First-principles data

1. an O vacancy with added F near the interface of amorphous SiO2 on amorphous InGaZnO4, 1.2 Å into the amorphous InGaZnO4 from interface 2: hybrid DFT (HSE06) (remark: one site in one model; includes a wider rearrangement of the stack; a lower structure may be missing; not checked against measurements) F binding energy relative to interstitial F 5.1 Å into a-InGaZnO4, positive if bound, E_F at the VBM of a-InGaZnO4 -0.56 eV, binding energy (positive if bound) relative to interstitial F 5.1 Å into the amorphous InGaZnO4, Fermi level at mid-gap of amorphous InGaZnO4 2.06 eV